- AcTa2Ru3 (P4/mmm): r2SCAN bulk modulus K 171 GPa
- NaCd3O4 (Pm-3m): r2SCAN bulk modulus K 125 GPa